Computed values

r2SCAN+rVV10 shifted to the HSE06 gap gives Bi2Se3 (space group R-3c) a computed absorption onset relative to the band gap of 0.36 eV, an E_onset (direct absorption, α = 10/μm) of 1.87 eV, a direct absorption coefficient at 589 nm of 35 per μm and an ideal solar conversion efficiency of a 0.5 micron thick PV cell without phonon-assisted absorption of 21.9 %. r2SCAN+U gives KAgPuBr5 (space group C2/c, monoclinic) a formation energy from the elements of -1.59 eV atom⁻¹. r2SCAN+rVV10 shifted to the HSE06 gap predicts that Y7CoI12 (space group R-3, rhombohedral) has a computed absorption onset relative to the band gap of 0.08 eV, an E_onset (direct absorption, α = 10/μm) of 1.14 eV, a direct absorption coefficient at 589 nm of 7.2 per μm and an ideal solar conversion efficiency of a 0.5 micron thick PV cell without phonon-assisted absorption of 19.3 %. r2SCAN meta-GGA gives Pd3Zn2In2 (space group C2/m, monoclinic) a Drude plasma energy ħΩ_p of 6.56 eV, a √⟨v_F²⟩ of 9.23 ×10⁵ m/s, a ρ·λ of 11.0 ×10⁻¹⁶ Ω m², an ω_p,min of 5.60 eV, a plasma frequency along the direction where it is highest of 7.36 eV and a ρλ product along the best axis of 9.16 ×10⁻¹⁶ Ω m².